DFT results

Calculations on ordered Ta$_{2.5}$Nb$_{0.5}$Rh (space group No. 115) with r2SCAN yield a reflectivity at 450 nm of 69 %, a reflectivity at 550 nm of 64 %, a reflectivity at 633 nm of 65 % and a reflectivity at 650 nm of 65 %.
With r2SCAN, we obtain for B2 Ni1 V2 (space group No. 127) a reflectivity at 450 nm of 49 %, a reflectivity at 550 nm of 53 %, a reflectivity at 633 nm of 53 % and a reflectivity at 650 nm of 54 %.
With r2SCAN, we obtain for Ag4 Ba3 In4 (space group No. 71) a reflectivity at 450 nm of 46 %, a reflectivity at 550 nm of 65 %, a reflectivity at 633 nm of 70 % and a reflectivity at 650 nm of 70 %.
With r2SCAN, we obtain for Y3Ru2Ga3 (space group Cmcm) a reflectivity at 450 nm of 47 %, a reflectivity at 550 nm of 52 %, a reflectivity at 633 nm of 57 % and a reflectivity at 650 nm of 57 %.
Calculations on Cr1 Ni9 Zr2 (space group No. 123) with r2SCAN yield a reflectivity at 450 nm of 63 %, a reflectivity at 550 nm of 63 %, a reflectivity at 633 nm of 63 % and a reflectivity at 650 nm of 63 %.
With r2SCAN, we obtain for C1 Cr2 Zn1 (space group No. 194) a reflectivity at 450 nm of 50 %, a reflectivity at 550 nm of 53 %, a reflectivity at 633 nm of 53 % and a reflectivity at 650 nm of 53 %.
With r2SCAN, we obtain for Ag1 Au4 Si3 Sr2 (space group No. 115) a reflectivity at 450 nm of 59 %, a reflectivity at 550 nm of 57 %, a reflectivity at 633 nm of 57 % and a reflectivity at 650 nm of 56 %.
With r2SCAN, we obtain for PdPt5Zn6 (space group P2/m) a reflectivity at 450 nm of 51 %, a reflectivity at 550 nm of 57 %, a reflectivity at 633 nm of 60 % and a reflectivity at 650 nm of 60 %.
Calculations on Al5 Ni2 Zr1 (space group No. 139) with r2SCAN yield a reflectivity at 450 nm of 46 %, a reflectivity at 550 nm of 49 %, a reflectivity at 633 nm of 51 % and a reflectivity at 650 nm of 52 %.
Calculations on Hf1 Nb1 S4 (space group No. 12) with r2SCAN+rVV10 yield a reflectivity at 450 nm of 30 %, a reflectivity at 550 nm of 36 %, a reflectivity at 633 nm of 34 % and a reflectivity at 650 nm of 33 %.
Calculations on Y4BiSb2Se (space group P2/m) with r2SCAN+rVV10 yield a reflectivity at 450 nm of 36 %, a reflectivity at 550 nm of 37 %, a reflectivity at 633 nm of 35 % and a reflectivity at 650 nm of 34 %.
With r2SCAN, we obtain for Ca2 Cu1 Ga3 (space group No. 25) a reflectivity at 450 nm of 42 %, a reflectivity at 550 nm of 63 %, a reflectivity at 633 nm of 71 % and a reflectivity at 650 nm of 70 %.
With r2SCAN, we obtain for Cu3 Pd4 Zn1 (space group No. 139) a reflectivity at 450 nm of 56 %, a reflectivity at 550 nm of 61 %, a reflectivity at 633 nm of 63 % and a reflectivity at 650 nm of 63 %.
With r2SCAN+rVV10, we obtain for Bi1 Sr1 (space group No. 194) a reflectivity at 450 nm of 44 %, a reflectivity at 550 nm of 41 %, a reflectivity at 633 nm of 36 % and a reflectivity at 650 nm of 43 %.
Calculations on Hf2CrB6 (space group P6/mmm) with r2SCAN yield a reflectivity at 450 nm of 46 %, a reflectivity at 550 nm of 44 %, a reflectivity at 633 nm of 45 % and a reflectivity at 650 nm of 46 %.
Calculations on Ag1 Si2 Sr2 (space group No. 12) with r2SCAN yield a reflectivity at 450 nm of 38 %, a reflectivity at 550 nm of 38 %, a reflectivity at 633 nm of 38 % and a reflectivity at 650 nm of 39 %.